DFT results

Compound & Symmetry & Case & Theory & Remark & Result \\
\hline
gas-phase dissociative ionization e⁻ + Mo(EtCp)(NO) → Mo(NO) + EtCp⁺ + 2 e⁻ & - & - & r²SCAN-D4//ωB97X-D3(BJ) & not checked against measurements; a ground state's spin is unsure & reaction threshold energy from thermochemistry at 0 K 11.15 eV \\
Si-decorated Σ9 (221)[1-10] symmetric tilt grain boundary in fcc Ir & - & 1.13 solutes per nm² of boundary & DFT (PBEsol) & the same calculation in r2SCAN missed its lab check & strongest-binding-site segregation energy, relative to the most stable site in bulk Ir (negative if bound) -0.59 eV \\
cubic CoSi2 & #225 & free-standing 1.01 nm diameter [110] nanowire, Co8Si16 per period, 24 atoms in total & RPBE on rescaled r²SCAN geometries & not checked against measurements; run without spin, though it may be magnetic & excess energy with respect to bulk at 0 K 0.506 eV/atom; excess energy per unit nominal surface area at 0 K 1.59 J/m^2 \\
amorphous oxide with a metal composition of In:Ga:Zn = 1:3:6 & - & Zn atom (bonded to 4 O at 1.98 to 2.08 Å), defect-free, melt-quenched sample 3 & r2SCAN meta-GGA & such values missed their lab check; a learned potential made the glass & nuclear quadrupole coupling constant C_Q of ⁶⁷Zn -18.1 MHz; ηQ 0.55 \\
cubic InPdLi2 & #216 & - & r2SCAN meta-GGA & not checked against measurements & squared intraband plasma frequency in energy units, ħ²ω_p² 53.9 eV² \\
pair of neutral H and Pb atoms in vacuum & - & most stable electronic state found, E = 0 for the dissociated atoms & scalar-relativistic CCSD(T) & not checked against measurements; lacks spin-orbit coupling, which matters here & V(r = 1 Å) 11.02 eV; V(r = 1.1 Å) 6.014 eV; V(r = 1.2 Å) 2.730 eV; V(r = 1.3 Å) 0.586 eV; V(r = 1.4 Å) -0.791 eV; V(r = 1.5 Å) -1.649 eV \\
third intermediate in the aqueous cleavage of the Si-O bond of SiF3-OSi(OH)3 (a cluster model of SiO2) by HF2⁻ & - & 3 further explicit waters, etchant at 1 mol/L, associative path; at this point: adduct & ωB97M-V/SMD//B3LYP-D4 & - & Wiberg bond order (WBO) of the silicon–oxygen bond to the leaving group 0.37; q_IAO(central Si) 2.01 e; IAO charge on the leaving O -0.85 e \\
amorphous In-Zn oxide (In:Zn = 1:1) & - & In atom (neighbours O at 2.11, 2.16, 2.20, 2.27 and 2.36 Å; H at 1.96 Å; nearest metal Zn at 3.38 Å; 1.96 Å from the defect) at an O vacancy holding two H (charge +2; as one H on metal and a hydroxyl; the missing O was bonded to 4 In; nearest metals In at 2.0 Å, In at 2.1 Å, In at 2.4 Å, In at 2.6 Å and In at 3.5 Å) & r2SCAN meta-GGA & such values missed their lab check, which had only other elements; a learned potential made the glass & ¹¹⁵In NMR quadrupolar coupling parameter C_Q 193 MHz; ηQ 0.68 \\